## reactant-side complex (gas-phase ligand exchange, RuF5 + Si2H6 → RuHF4 + SiH3SiH2F), spin multiplicity 4
ωB97X-D3(BJ) results
entropy minus the summed entropies of the isolated reactants, all at 1 bar and 298 K: -151.6 J/(mol K)
ruthenium–silicon interatomic distance for the additional bond joining the reactants: 3.03 Å
Ru–Si Mayer BO (additional inter-reactant bond): 0.23
Hirshfeld charge of the first reactant fragment: -0.19 e
net unpaired spin population on the atoms from the first reactant: 3.01

## dissociation of NbOBr2 into NbBr2 and O in the gas phase
CCSD(T)//ωB97X-D3(BJ) results
remark: not checked against measurements; some of this molecule's thresholds have a large triples correction
BDE(0 K): 7.47 eV

## Ge(111) with a full layer of Cl, one on each top Ge atom, etch step Cl2(g) → Cl (near the surface, with no covalent bond to it) + Cl (on its neighbour Ge), with the surface's Ge-Ge parted (the first reaction of Cl2 near the Ge-Ge back bond of (*Ge)3GeCl), periodic surface cell, 1.25 nm² in area
RPBE//r2SCAN+rVV10 results
remark: not checked against measurements
adsorption energy E_ads prior to reaction, with negative values for exothermic adsorption: 0.10 eV

## one W atom on suspended single-layer 1H-WS2 with one O substituting for S on the upper side
RPBE on r2SCAN+rVV10 geometries results
remark: not checked against measurements; a trap on the path costs more to leave; from below, a trap on the path costs more to leave; assumes that the spin changes freely
Ea for penetration of the sheet from above, from the landing site: 2.44 eV
out-of-plane diffusion barrier across the sheet from the bottom side, from the landing site: 2.14 eV

## amorphous 2:1:2 indium-gallium-zinc oxide, Zn atom (bonded to 4 O at 1.91 to 1.99 Å), melt-quench model no. 1, without defects
r2SCAN with semicore states results
remark: such values missed their lab check; a learned potential made the glass
⁶⁷Zn quadrupolar coupling constant C_Q: -10.3 MHz

## near-interfacial V_O defect with one H atom added, a-Al2O3 on a-InGaZnO4, 0.2 angstroms inside the InGaZnO4 (amorphous) from interface 1
HSE06 results
remark: one site in one model; a lower structure may be missing; not checked against measurements
binding energy of H relative to a free H atom (positive if bound), Fermi level at the CBM of amorphous InGaZnO4: 2.79 eV

## H interstitial in amorphous In-Ga-O (In:Ga = 3:1), number of atoms: 180, sample index: 3
HSE06 + transition-state theory with r2SCAN prefactors results
remark: a learned potential made the glass; the activation energy is too high, to judge by measurements
effective activation energy of defect diffusion, charge state +1, 100 to 400 °C: 1.18 eV
log10 of the diffusion prefactor in cm²/s (charge +1, 100 to 400 °C): -1.3

## bare W(110), bis(ethylcyclopentadienyl)ruthenium adsorbed on a full inhibitor layer of butanethiol (bound by BuSH → C4H9* + S* + ½ H2; 2.7 per nm²), less one molecule per cell,, 1.48 nm² cell
r2SCAN+rVV10 results
closest approach of the molecule's C to any surface W atom: 2.28 Å
closest approach of the molecule's Ru to any surface W atom: 2.48 Å
h(Ru) of the precursor above the uppermost heavy atom of the unperturbed layer: -2.6 Å
Q_Bader(adsorbate): -1.30 e

## Cu(acac)2 adsorbed on Al-terminated θ-CuAl2(001) precovered with 5.5 C2H5 per nm², 1.83 nm² cell, acac: acetylacetonate
rev-vdW-DF2 results
remark: a rough estimate, and no saddle
penetration barrier through the adlayer, relative to the gas-phase molecule: 0.35 eV

## wurtzite GaN with Gd on 33.3% of the cation sites, (0001) film at -2% biaxial strain, one quasi-random Ga32Gd16N48 cell
r2SCAN+rVV10 results
remark: this method missed its lab check
high-frequency dielectric constant perpendicular to the c axis: 6.24
ion-clamped dielectric constant parallel to c: 6.31

## added oxygen atom in amorphous Ru37Ta37N26, in one cell, at the highest saddle of the easiest endless path, with nearby atoms Ta 1.97, Ta 1.97, Ru 2.18 Å away, without zero-point energy
RPBE on rescaled r2SCAN geometries results
remark: not checked against measurements; an unconverged hop may be higher; for H in metallic glasses such barriers are mostly above the measured ones; a learned potential made the glass
Ea per atom for permeation from triplet O2(g): -0.59 eV
activation energy for diffusion Qd: 1.80 eV

## Si(100)-(2×1), with one Cl on each dimer atom, reaction MoO2Cl2 → MoO2Cl2(Cl)* (in which the surface's Si-Cl bond parts, with what it took from the surface in brackets), 1.18 nm² cell, gas at 10 Pa
transition-state theory on rev-vdW-DF2//r2SCAN+rVV10 results
remark: this method missed its lab check on sticking probabilities; the product can fall back, so it assumes a further step that takes 1 s
log10 of the net rate per site in s⁻¹ at 150 °C, for this reaction in the absence of competing ones: -10.4
log10 of the net rate per site in s⁻¹ at 250 °C, for this reaction in the absence of competing ones: -11.1
log10 of the net rate per site in s⁻¹ at 350 °C, for this reaction in the absence of competing ones: -11.6
log10 of the net rate per site in s⁻¹ at 450 °C, for this reaction in the absence of competing ones: -11.9

## gaseous Ti(CF3)(OMe)3⁻, doublet, anion of: trimethoxo(trifluoromethyl)titanium
ωB97X-D3(BJ) results
zero-point energy EZP: 3.682 eV

## gas-phase dissociative electron attachment e⁻ + BMe(NEtMe) → BMe + NEtMe⁻
r2SCAN-D4//ωB97X-D3(BJ) results
remark: not checked against measurements
minimum energy thermochemically required for the reaction at 0 K: 3.80 eV

## polar o-Hf0.5Zr0.5O2 with 3.12% of the cations replaced by Ba and 1.56% of the O sites left vacant as compensation, single-domain (001) epitaxial film at -2% in-plane biaxial strain, single Zr16Hf15BaO63 SQS, 1 ∥ long axis, 3 ∥ polarization defined relative to the fluorite phase
PBEsol results
remark: not checked against measurements
elastic stiffness coefficient c44 (Voigt notation): 87 GPa
elastic stiffness coefficient c55 (Voigt notation): 91 GPa
elastic stiffness coefficient c66 (Voigt notation): 129 GPa

## the gas-phase dissociation GeCl4(py)⁺ (in loosely held pieces) → GeCl4⁺ + pyridine, py: pyridine
ωB97M-V//ωB97X-D3(BJ) results
remark: not checked against measurements; DFT may falsely share the charge between the ion's pieces
reaction energy for dissociation at 0 K: 2.57 eV

## TiH⁻ + H dissociation channel of electron attachment to an isolated TiH2 molecule
r2SCAN-D4//ωB97X-D3(BJ) results
remark: not checked against measurements
minimum energy thermochemically required for the reaction at 0 K: 2.05 eV

## H2O adsorbed on Ru(0001) precovered with 1.9 (EtCp) per nm², 1.59 nm² cell
rev-vdW-DF2 results
sum of net atomic Bader charges over the adsorbate: -0.02 e
work function shift upon adsorption: -0.06 eV
highest harmonic vibrational frequency of the adsorbate: 3496 cm⁻¹

## non-crystalline Al2O3 with 7.2 surface OH groups per square nanometer, reaction O-H* + HfI4 → O-HfI3* + HI, 1.11 nm² slab cell, gas phase at 10 Pa
transition-state theory on optB88-vdW//r2SCAN+rVV10 results
remark: r2SCAN+rVV10 missed its lab check on sticking probabilities; a higher saddle may lie on the way; a lower path may exist; one patch of a glass that a learned potential made; other bonds change too; the slab has a lower form
log kb (base 10, backward reaction, s⁻¹) at 250 °C: 11.7
log10 of the reaction probability per impingement at T = 250 °C: 0.0

## gaseous TeOBr2, name: dibromooxotellurium
ωB97X-D3(BJ) results
harmonic wavenumber of normal mode 1 of 6 in order of increasing frequency: 86 cm⁻¹
harmonic wavenumber of normal mode 2 of 6 in order of increasing frequency: 180 cm⁻¹
harmonic wavenumber of normal mode 3 of 6 in order of increasing frequency: 198 cm⁻¹
harmonic wavenumber of normal mode 4 of 6 in order of increasing frequency: 269 cm⁻¹
harmonic wavenumber of normal mode 5 of 6 in order of increasing frequency: 278 cm⁻¹
harmonic wavenumber of normal mode 6 of 6 in order of increasing frequency: 938 cm⁻¹

## OH⁻-mediated Hf–O bond scission in the HfO2 model cluster Hf(OH)3-OHf(OH)3 in water, 1 M etchant, +4 explicit H2O, hydrolytic cleavage
PBE0-D3(BJ)/SMD//B3LYP-D4 results
remark: this method missed its lab check; the metal has fewer neighbors than in many solids, so may react far more easily than its film; the metal may hold too few waters; ωB97M-V's barriers on metals are below measured ones; forms with a further bridge, which can be much lower, were left out
largest free energy barrier at 25 °C measured from the reactants or any preceding minimum: 44.9 kJ mol⁻¹
base-10 logarithm of the per-bond Eyring rate in s⁻¹ at 25 °C and an etchant concentration of 1 mol L⁻¹: 4.9

## the reaction Ni(dmap)* + H* → Ni* + Hdmap* on Al/Ni-terminated NiAl(110), Hdmap: 1-dimethylamino-2-propanol, dmap: 1-dimethylamino-2-propoxide
rev-vdW-DF2 results
remark: this method puts whole depositions too far uphill
energy change of the surface reaction, each species adsorbed on its own: 1.24 eV

## cubic indium oxide, indium vacancy, charge 0, spin 1/2, on the In site with 6 O at a mean 2.19 Å, about C2 symmetry, nucleus: O with 4 In at 2.16 to 2.23 Å, 2.78 Å from the atom with the most spin, mean of 2 alike
HSE06 results
l = 1 component of the spin population in the atom's PAW sphere: 0.015 electrons

## B31 nickel monosilicide, ruthenium–vacancy pair moving on the nickel sublattice, path: the lowest for long-range travel along one line
r2SCAN results
remark: not checked against measurements
migration energy barrier: 2.96 eV